| Crystal | Case | Theory | Remark | Standard Gibbs energy difference (products − reactants) at 25 °C [kJ mol⁻¹] |
|---|---|---|---|---|
| aqueous conversion of [Ge(C3H2O4)2(H2O)2] (octahedral, singlet, ligand bound by 4 carboxyl O) to [Ge(C3H3O4)2(OH)2(H2O)] (trigonal bipyramidal, singlet, ligand bound by 2 carboxyl O, protonated at carboxyl O ×2) | balanced by liquid water; ligand, in any protonation state: malonate | ωB97M-V/SMD//B3LYP-D4 with no outer waters | not checked against measurements | 18.5 |
| aqueous conversion of [Hf(C3H2O4)(OH)3(H2O)]⁻ (distorted octahedral, singlet, ligand bound by 2 carboxyl O) to [Hf(C3H2O4)(OH)3]⁻ (trigonal bipyramidal, singlet, ligand bound by 2 carboxyl O) | balanced by liquid water; ligand, in any protonation state: malonate | PBE0-D3(BJ)/SMD//B3LYP-D4 with no outer waters | not checked against measurements | 12.3 |
| aqueous conversion of [ScF(OH)(H2O)4]⁺ (octahedral, singlet) to [ScF(OH)(H2O)5]⁺ (capped trigonal prismatic, singlet) | balanced by liquid water | ωB97M-V/SMD//B3LYP-D4 with 12 explicit outer waters and a learned potential's vibrations | not checked against measurements; unsure by about 10 kJ/mol | 20.0 |
| the aqueous conversion of [Co(C2H3O2)(OH)(H2O)4] (octahedral, quartet, ligand bound by 1 carboxyl O) to [Co(C2H3O2)(OH)(H2O)2] (trigonal bipyramidal, quartet, ligand bound by 2 carboxyl O) | balanced by liquid water; ligand, in any protonation state: acetate | LC-ωPBE-D3(BJ)/SMD//B3LYP-D4 with no outer waters | not checked against measurements | -14.7 |
| aqueous conversion of [TiO(C2H4O2)(H2O)4]²⁺ (distorted octahedral, singlet, ligand bound by 1 carboxyl O, protonated at carboxyl O) to [TiO(C2H4O2)(H2O)5]²⁺ (pentagonal bipyramidal, singlet, ligand bound by 1 carboxyl O, protonated at carboxyl O) | balanced by liquid water; ligand, in any protonation state: acetate | r2SCAN-D4/SMD//B3LYP-D4 with no outer waters | not checked against measurements | 24.9 |
| aqueous conversion of [HfF3(OH)(H2O)2] (octahedral, singlet) to [HfF3(OH)(H2O)3] (capped octahedral, singlet) | balanced by liquid water | PBE0-D3(BJ)/SMD//B3LYP-D4 with no outer waters | not checked against measurements | 33.7 |
| aqueous conversion of [Y(H2PO4)(H2O)7]²⁺ (square antiprismatic, singlet, ligand bound by 1 phosphoryl O, protonated at phosphoryl O ×2) to [Y(H2PO4)(H2O)8]²⁺ (tricapped trigonal prismatic, singlet, ligand bound by 1 phosphoryl O, protonated at phosphoryl O ×2) | balanced by liquid water; ligand, in any protonation state: phosphate | r2SCAN-D4/SMD//B3LYP-D4 with no outer waters | not checked against measurements | 10.2 |
| the aqueous conversion of [FeCl3(H2O)3] (distorted octahedral, sextet) to [FeCl3(H2O)2] (trigonal bipyramidal, sextet) | balanced by liquid water | ωB97M-V/SMD//B3LYP-D4 with no outer waters | not checked against measurements | 9.8 |
| aqueous conversion of [Ru(C3H2O4)(H2O)4]⁺ (octahedral, doublet, ligand bound by 2 carboxyl O) to [Ru(C3H3O4)(OH)(H2O)4]⁺ (octahedral, doublet, ligand bound by 1 carboxyl O, protonated at carboxyl O) | balanced by liquid water; ligand, in any protonation state: malonate | r2SCAN-D4/SMD//B3LYP-D4 with no outer waters | not checked against measurements | 6.2 |
| aqueous conversion of [HfF3(OH)2(H2O)]⁻ (octahedral, singlet) to [HfF3(OH)2(H2O)2]⁻ (pentagonal bipyramidal, singlet) | balanced by liquid water | LC-ωPBE-D3(BJ)/SMD//B3LYP-D4 with no outer waters | not checked against measurements | 38.1 |
| aqueous conversion of [Sr(H2PO4)(H2O)7]⁺ (square antiprismatic, singlet, ligand bound by 1 phosphoryl O, protonated at phosphoryl O ×2) to [Sr(H2PO4)(H2O)8]⁺ (tricapped trigonal prismatic, singlet, ligand bound by 1 phosphoryl OH, protonated at coordinated phosphoryl O and phosphoryl O) | balanced by liquid water; ligand, in any protonation state: phosphate | LC-ωPBE-D3(BJ)/SMD//B3LYP-D4 with no outer waters | not checked against measurements | 27.7 |
| aqueous conversion of [Ru(OH)3(H2O)3]⁺ (octahedral, triplet) to [Ru(OH)3(H2O)2]⁺ (trigonal bipyramidal, singlet) | balanced by liquid water | r2SCAN-D4/SMD//B3LYP-D4 with no outer waters | not checked against measurements | 5.4 |
| aqueous conversion of [Ti(C4H5NO4)(OH)2(H2O)] (distorted octahedral, singlet, ligand bound by 1 amine N and 2 carboxyl O) to [TiO(C4H5NO4)(H2O)3] (pentagonal bipyramidal, singlet, ligand bound by 1 amine N and 2 carboxyl O) | balanced by liquid water; ligand, in any protonation state: iminodiacetate | r2SCAN-D4/SMD//B3LYP-D4 with no outer waters | not checked against measurements | 18.9 |
| aqueous conversion of [SnF3(OH)(H2O)2] (octahedral, singlet) to [SnF3(OH)(H2O)3] (pentagonal bipyramidal, singlet) | balanced by liquid water | ωB97M-V/SMD//B3LYP-D4 with no outer waters | not checked against measurements | 28.1 |
| aqueous conversion of [Zn(NH3)(OH)(H2O)3]⁺ (trigonal bipyramidal, singlet) to [Zn(NH3)(OH)(H2O)2]⁺ (tetrahedral, singlet) | balanced by liquid water | ωB97M-V/SMD//B3LYP-D4 with no outer waters | not checked against measurements | -1.2 |
| the aqueous conversion of [Ga(C6H5O7)(OH)(H2O)2]⁻ (octahedral, singlet, ligand bound by 1 alcohol O and 2 carboxyl O, protonated at carboxyl O) to [Ga(C6H5O7)(OH)(H2O)]⁻ (trigonal bipyramidal, singlet, ligand bound by 1 alcohol O and 2 carboxyl O, protonated at carboxyl O) | balanced by liquid water; ligand, in any protonation state: citrate | PBE0-D3(BJ)/SMD//B3LYP-D4 with no outer waters | not checked against measurements | -4.8 |